Calculated properties

Se-S-In glass (36 at.% S and 8 at.% In, balance Se) | r2SCAN+rVV10 (remark: a learned potential made the glass) | harmonic specific heat at 100 K: 0.252 J/(g K) | harmonic specific heat at 150 K: 0.303 J/(g K) | harmonic specific heat at 200 K: 0.331 J/(g K) | harmonic specific heat at 250 K: 0.347 J/(g K) | harmonic specific heat at 300 K: 0.357 J/(g K) | harmonic specific heat at 400 K: 0.368 J/(g K)
amorphous Al48Si36P16 oxide | r2SCAN+rVV10 (remark: a learned potential made the glass) | average Z*(Al): 2.74 e | average Z*(O): -1.64 e | average Z*(P): 3.50 e | average Z*(Si): 3.15 e
Zr-Al-Ta-O glass (cation ratio Zr:Al:Ta = 53:36:11) | r2SCAN+rVV10 (remark: a learned potential made the glass) | average Z*(Al): 3.02 e | average Z*(O): -2.34 e | average Z*(Ta): 5.70 e | average Z*(Zr): 5.03 e
amorphous Si3N4, Fe on Si's site, mean over sites | HSE06 (remark: this method missed its lab check in oxides; a learned potential made the glass) | unrelaxed charge transition level from E_VBM, -1 → -2 in the -1 geometry: 3.27 eV | energy separation from the vertical -1 → -2 level up to the conduction band edge: 0.94 eV | unrelaxed charge transition level from E_VBM, -2 → -1 in the -2 geometry: 1.71 eV | energy separation from the vertical -2 → -1 level up to the conduction band edge: 2.50 eV
Hf23.3Al13.7O54.8N8.2 glass | r2SCAN (remark: a learned potential made the glass) | static relative permittivity ε_r: 17.558
Si-La-O glass (cation ratio Si:La = 94:6) | r2SCAN (remark: a learned potential made the glass) | per-atom formation energy: -2.970 eV per atom
Ge-Te-Sb glass (30 at.% Te and 21 at.% Sb, balance Ge) | r2SCAN with HSE06's shift (remark: a learned potential made the glass) | RI at 1550 nm: 5.076
amorphous Si81Y13La6 oxide | r2SCAN+rVV10 (remark: a learned potential made the glass; this method failed its lab check; its conductivities tend to be low) | κ_AF(300 K): 0.755 W/mK | thermal diffusivity α at 300 K: 0.418 mm²/s
Se-As-Ge-S glass (22 at.% As, 21 at.% Ge and 6 at.% S, balance Se) | r2SCAN+rVV10 (remark: a learned potential made the glass; this method failed its lab check; its conductivities tend to be low) | κ_AF(100 K): 0.140 W/mK | κ_AF(150 K): 0.149 W/mK | κ_AF(200 K): 0.154 W/mK | κ_AF(250 K): 0.156 W/mK | κ_AF(400 K): 0.158 W/mK | κ_AF(500 K): 0.159 W/mK
Si-Ta-O glass (cation ratio Si:Ta = 89:11) | HSE06 (remark: a learned potential made the glass) | calculated bandgap with tail states: 5.948 eV
Si38.5Ca3.3O14N44.2 glass | r2SCAN+rVV10 (remark: a learned potential made the glass; this method failed its lab check; its conductivities tend to be low) | κ_AF(300 K): 1.22 W/mK | thermal diffusivity α at 300 K: 0.595 mm²/s
Si-La-Zr-O glass (cation ratio Si:La:Zr = 39:31:30) | r2SCAN+rVV10 (remark: a learned potential made the glass) | harmonic specific heat at 500 K: 0.550 J/(g K) | harmonic specific heat at 600 K: 0.574 J/(g K)
Al18.9Si12.3Hf7.3O49.2N12.3 glass | r2SCAN+rVV10 (remark: a learned potential made the glass) | average Z*(Al): 2.84 e | average Z*(Hf): 4.39 e | average Z*(N): -2.35 e | average Z*(O): -1.99 e | average Z*(Si): 3.26 e
Ga-In-Zn-Si-O glass (cation ratio Ga:In:Zn:Si = 61:15:13:11) | r2SCAN+rVV10 (remark: a learned potential made the glass) | electronic dielectric constant: 3.53 | total static dielectric constant: 11.1
W-Ta-N-Co glass (29 at.% Ta, 15 at.% N and 10 at.% Co, balance W) | r2SCAN (remark: a learned potential made the glass) | mass density: 16.2 g cm⁻³
amorphous Ge15Se67Te18 | r2SCAN with HSE06's shift (remark: a learned potential made the glass) | RI at 1550 nm: 2.839